Simulation summary

- wurtzite Si₀.₅Ge₀.₅ [P6₃mc], under +3.6% shear between [11-20] and [0001]: Tersoff (force field) lowest optical phonon at the zone centre (negative if imaginary) 124.1 cm⁻¹